Q: What does r2SCAN give for Li8OBr3Cl3 (R-3m)?
A: The energy spacing of the two uppermost valence bands is 0.00 eV.

Q: What does r²SCAN+U give for Na6NiF8 (Fm-3m)?
A: The net magnetization is 0.12 T.

Task: estimate the r²SCAN+rVV10 result for ZnTi2Sn2O7 (C2/c).
Answer: shear elastic modulus 17.4 GPa, modulus of elasticity 44.4 GPa, Poisson's ratio 0.28, density 4.51 g/cm3, bulk modulus B 30.3 GPa and elastic anisotropy (universal index) 1.3

Q: What does r2SCAN give for YFeC2 (Amm2)?
A: The yttrium 4d occupation number per atom is 1.9, the barycentre of the filled part of the Y 4d band referenced to the Fermi energy is -3.58 eV, the iron 3d occupation number per atom is 6.6, the barycentre of the filled part of the Fe 3d band referenced to the Fermi energy is -2.64 eV, the carbon 2p occupation number per atom is 3.3 and the barycentre of the filled part of the C 2p band referenced to the Fermi energy is -5.09 eV.

Task: estimate the r²SCAN+rVV10 result for Ba8Bi4H2O (I4/mmm).
Answer: magnitude of the H quadrupole coupling constant 0.0031 MHz and maximum hydrogen nuclear quadrupole resonance (NQR) frequency 0.0024 MHz

Task: estimate the r²SCAN shifted to the HSE06 gap result for Rb2PaTaO6 (P4mm).
Answer: static index of refraction (electronic only) 1.98, high-frequency relative permittivity 3.91, real part of the complex refractive index at 589 nm 2.02, Δn(λ → ∞) 0.014, refractive-index anisotropy at 589 nm 0.018 and Abbe coefficient 35

Q: What does r²SCAN shifted to the HSE06 gap give for CsSr2IO6 (R3)?
A: The lowest photon energy with direct absorption coefficient α_dir ≥ 1 μm⁻¹ is 4.88 eV, the theoretical E_onset − E_g is 0.59 eV, the lowest photon energy with direct absorption coefficient α_dir ≥ 10 μm⁻¹ is 5.62 eV, the coefficient of direct absorption for 589 nm light is 0.00 per μm and the ideal solar conversion efficiency of a 0.5 micron thick PV cell without phonon-assisted absorption is 0.0 %.

Q: What does r²SCAN+U give for LiBa4U3O12 (Im-3m)?
A: The density is 7.32 g/cm3.